hexagonal GaS, P63/mmc before relaxation / DFT (LDA) / relative energy vs. the R$\bar{3}$m polymorph -5.18 meV per atom
Ca$_{2}$LaTaO$_{6}$ (R$\bar{3}$) / DFT (r2SCAN) / computed band gap 4.31 eV
Pd$_{5}$Sn (R32) / mBEEF (remark: doubtful: it includes the strain energy of another functional's geometry) / E$_{f}$ -0.37 eV atom⁻¹
Ba$_{3}$SSe$_{2}$ (P$\bar{3}$m1) / DFT-PBEsol / K$_{0}$ 42 GPa
Cu$_{3}$Si (P4/mmm) / DFT (r2SCAN) / E$_{f}$ 0.08 eV atom⁻¹ [experiment: Cu3Si (phase not stated): formation enthalpy = -13.6 kJ/mol]
Be2SeS (Imma) / SCAN+rVV10 / E$_{f}$ -0.95 eV atom⁻¹
SrCu2Ga (C2/m) / DFT (LDA) / electronic density of states near the Fermi level (within about 0.2 eV) 0.468 states/eV per atom / average Fermi velocity 6.252 10⁵ m/s
ordered Rb$_{0.25}$K$_{0.5}$Na$_{0.25}$Br (P2/m), biaxially strained by +3% in the (001) plane, cell otherwise fixed / DFT-PBEsol / E$_{strained}$ − E$_{unstrained}$ 6.276 meV per atom / direction-averaged in-plane stress σ$_{ip}$ (positive for tension) 0.915 GPa